Calculated properties

crystal	symmetry	functional	result
Mg2Pd3Al5	Cmc21	r2SCAN	average Bader volume of Mg 5.9 Å³; average Bader volume of Pd 32.1 Å³; average Bader volume of Al 11.2 Å³
SrLa4Sb5	Immm	r2SCAN+rVV10	formation energy -1.40 eV per atom